DFT results

PET-MAD-S 1.6+D3(BJ) (machine-learned potential) gives an ultrathin sheet of 3R-WS2 (N = 2 layers) a cleaving energy of 0.54 J/m².

GGA-PBEsol gives the (110) surface of rock-salt CsF (Fm-3m) (6.3 Å film) an electron affinity of 0.94 eV.

GGA-PBE gives Zn substituting for Ni in AgNiAl (I4mm) (1 in 9) a DOS within ~0.4 eV of EF of 0.383 states/eV per atom.

GGA-PBE gives a neutral native Si interstitial in Si3GeSn2 (Imm2, orthorhombic) (30-atom supercell, elemental reference states) an E_form of 2.02 eV.